Computed values

| Formula | Symmetry | Case | Method | Volume [Å3/atom] |
|---|---|---|---|---|
| KLaTi2O6 | C2/m | under uniaxial strain of -2% in the [010] direction | GGA-PBEsol | 16.4 |